Calculated properties

* ordered CaZnS₁.₅Se₀.₅ [Pm]: DFT (r2SCAN) ΔE_f -1.52 eV per atom
* Ag4TiS4 [I-42m]: DFT (PBEsol) ΔE_f -0.48 eV per atom
* WMoN [C2/m]: DFT (r2SCAN) ΔE_f -0.23 eV per atom
* NaLiTeO₄ [I4̄]: RPA@r²SCAN ΔE_f -1.54 eV per atom
* LaCu [R3̄m]: hybrid DFT (HSE06) (remark: doubtful: it includes the strain energy of another functional's geometry) ΔE_f -0.11 eV per atom
* MgZnGa [F4̄3m]: GAM ΔE_f 0.28 eV per atom
* ordered CdSn₀.₅Ge₀.₅As₂ [I4̄2m]: PET-MAD-S 1.6 (machine-learned potential) ΔE_f -0.14 eV per atom
* MoCdInF₆ [P312]: WC ΔE_f -2.00 eV per atom